Computed values

We ran MGGAC on tetragonal ZnCN2 (I-42d) (at a pressure of 6 GPa) and found that its calculated smallest direct gap is 4.679 eV. We ran DFT (PBEsol) on Pb4CdSTe4 (R-3m) (+3% uniaxial strain along [1-100]) and found that its calculated smallest direct gap is 0.513 eV. When rhombohedral SiGe (R3m) is calculated with HISS, the calculated smallest direct gap is 1.807 eV. When orthorhombic In4AlAs2P3 (Imm2) is calculated with DFT-LDA, the calculated smallest direct gap is 0.470 eV. When cubic VRuP (F-43m) (lattice parameters set to VRuAs values) is calculated with DFT-LDA (remark: doubtful: the gap is so narrow that the bands may be crossed or inverted), the calculated smallest direct gap is 1.140 eV. We ran HSE06 hybrid DFT on rhombohedral CdHg3ZnSe5 (R3m) and found that its calculated smallest direct gap is 0.316 eV. We ran mBJ on monoclinic Cu2InScO4 (P2/m) (lattice parameters set to Cu2InAlO4 values) and found that its calculated smallest direct gap is 2.034 eV. We ran HSE06 hybrid DFT on trigonal LaLuCu2O4 (P-3m1) and found that its calculated smallest direct gap is 4.061 eV.